DFT results

YScV2O8 in I-4, -1.5% biaxial strain in the (001) plane | r2SCAN | V/N: 10.9 Å³/atom
NiCo2Al3 in P4/mmm | PET-OMat-S (machine-learned potential) | formation energy per atom: -0.61 eV/atom
Cd1 Cu2 Pb1 S4 in I-42m, in the unit cell of Cu2CdGeS4 | PBEsol | lowest q = 0 optical phonon frequency ν_opt (minus sign if imaginary): 31.16 1/cm
Ca3 La4 Mg3 in P2/m | PET-MAD-S 1.6 (machine-learned potential) (remark: doubtful) | bulk modulus B: 26 GPa
Cu1 Ni2 Ru1 in P-6m2, -2.25% [1-100] uniaxial strain | HISS | calculated energy band gap: 0.00 eV
Ca3Zn5O8 in P3m1 | PBEsol | lowest q = 0 optical phonon frequency ν_opt (minus sign if imaginary): 23.43 1/cm
Cl6 Na2 Pb1 Sn1 in R3 | HSE06 | lowest q = 0 optical phonon frequency ν_opt (minus sign if imaginary): 53.36 1/cm
Ir1 Ta1 in Pnma | OFR2 (remark: doubtful: it includes the strain energy of another functional's geometry) | formation energy per atom: -0.58 eV/atom
Bi1 Ga4 P3 in P-43m | r²SCAN50 | calculated direct band gap: 2.595 eV
Ag2 Al3 Cu1 W2 in P4mm | PBEsol | lowest q = 0 optical phonon frequency ν_opt (minus sign if imaginary): 87.14 1/cm | ρab (phonon-limited, 300 K): 45.46 μΩ cm | phonon-limited electrical resistivity ρc at 300 K: 54.90 μΩ cm | λe-ph: 0.323 | electron mean free path at 300 K: 4.983 nm
Ag2 S1 Si1 Te3 Zn1 in Cm | r2SCAN | mean distance d_avg of the 4 nearest atoms from the Zn site: 2.619 Å
Ca3 N2 in P-3m1, +2.4% equibiaxial strain in (10-10) | HSE06 | V/N: 17.6 Å³/atom